Computed values

Compound	Space group	Case	Functional	Result
Fe₃Co₄Mn₃	P3m1	cell parameters taken from Fe₃Co₄Pd₃	HSEsol	computed band-gap energy 0.00 eV
HfTiS₄	C2/m	-	r2SCAN+D3(BJ)	harmonic mean of the directional hole effective masses 0.649 mₑ
MgYAg₂	P4/mmm	-	hybrid DFT (HSE06)	formation energy per atom -0.26 eV atom⁻¹
NiPd₄In	Cmmm	-	DFT (r2SCAN)	volume 15.0 Å³ per atom